We ran HSE06 on r²SCAN geometries on an O atom (bonded to 1 In, 1 Ga and 1 Zn; 3.74 Å from the defect) (the lower in coupling of 2 such) at an O vacancy holding one H (charge +1; as H on metal; the missing O was bonded to 1 Ga and 2 Zn; nearest metals Ga at 1.9 Å, Zn at 2.1 Å, Zn at 2.2 Å, Zn at 3.0 Å and Ga at 3.0 Å) in a-InGaZnO₄ (low density, 5.24 g/cc) (remark: such values missed their lab check; a learned potential made the glass; includes a lasting rearrangement of the glass) and found that its quadrupole coupling C_Q of ¹⁷O is 4.25 MHz.